Simulation summary

DFT (r2SCAN) predicts that TmNi4As2 (P42/mnm) has a V$_{zz}$(Ni) of -1.47 ×10²¹ V/m², a Ni quadrupolar asymmetry parameter η$_{Q}$ of 0.08, a magnitude of C$_{Q}$(Ni) of 5.75 MHz, a position of the highest-frequency peak in the nickel NQR spectrum of 2.88 MHz, a V$_{zz}$(As) of 6.22 ×10²¹ V/m² and an As quadrupolar asymmetry parameter η$_{Q}$ of 0.67.